Calculated properties

We ran HISS on a Fe_i center in 4H-carborundum (net magnetization 3 μB (q = +1), 2 μB (q = 0), metastable geometry for q = 0) (remark: such values missed their lab check) and found that its E_em for electron capture at q = +1 (vertical, if radiative) is 0.63 eV, its vertical defect-to-conduction-band transition energy, initial charge 0 is 1.43 eV, its vertical transition energy for radiative hole capture, initial charge state 0 is 2.25 eV and its vertical optical transition energy for hole ionization at q = +1 is 3.05 eV.